Computed values

Calculations on a palladium dopant on a germanium site in ordered GeSe$_{0.75}$S$_{0.25}$ in P$\bar{1}$, No. 2 (an ordered alloy, on the 2i site with 1 S + 2 Se neighbours at a mean 2.53 Å, with the pure elements as reservoirs) with rev-vdW-DF2 with HSE06 band edges (remark: not checked against measurements) yield a formation energy with Fermi level in mid gap of 0.76 eV and a most stable charge with Fermi level in mid gap of -2 e.
With r2SCAN+rVV10 with HSE06 band edges, we obtain for a gold interstitial defect in wurtzite cadmium(II) selenide (with the pure elements as reservoirs) (remark: a lower state may be missing; not checked against measurements) a formation energy with Fermi level in mid gap of 1.02 eV and a most stable charge with Fermi level in mid gap of 1 e.
Calculations on Sb on S's site in Ge4SeS3 in P-1 (an ordered alloy, on the 2i site with 3 Ge neighbours at a mean 2.44 Å, with the pure elements as reservoirs) with rev-vdW-DF2 with HSE06 band edges (remark: not checked against measurements) yield a formation energy with Fermi level in mid gap of 1.58 eV and a most stable charge with Fermi level in mid gap of -1 e.
With DFT-HSE06, we obtain for a bismuth dopant on a sulfur site in 3R-moly disulfide (on the 3a site with 3 Mo neighbours at a mean 2.40 Å, with the pure elements as reservoirs) (remark: not checked against measurements) a formation energy with Fermi level in mid gap of 2.13 eV, a most stable charge with Fermi level in mid gap of -1 e and a formation energy with Fermi level at valence band top (charge -1) of 2.78 eV.